r2SCAN ΔSCF on r2SCAN+rVV10 geometries run on clean (-111)-oriented monoclinic ZrO2 surface, surface Zr atom (bonded to 5 O, and to I of the adsorbate; 0.8 Å below the adsorbate-free surface's top heavy atom) beside reacted TiI4 (split into I3Ti (on O and Zr) and I (on Zr)), θ = 0.75 nm⁻² (remark: its lab check passed, but had no case like this; its calibration, in a metal, may not carry over; other products may be lower; less sure for a transition metal in a compound) finished: Zr 3d5/2 BE (vs. E_vac of the adsorbate-free surface, one-point calibration to experiment) = 186.58 eV